Computed values

[r²SCAN] Nb3AuGa2 [Cmmm]: Ga 4p PDOS per atom integrated over occupied states = 2.3, barycentre of the filled part of the Ga 4p band referenced to the Fermi energy = -3.36 eV
[r²SCAN] CaMgZn [P-62m]: minimum Mg–Zn interatomic distance = 2.83 Å, minimum Ca–Zn interatomic distance = 3.15 Å